Computed values

Formula & Space group & Case & Theory & Calculated minimum direct band gap [eV] \\
\hline
Ba$_{2}$SrTi$_{3}$O$_{9}$ & P4mm & biaxially strained by +1.6% in the (001) plane & HSE06 & 3.404 \\
KBiZr$_{2}$O$_{6}$ & Pmm2 & - & SCAN & 3.626 \\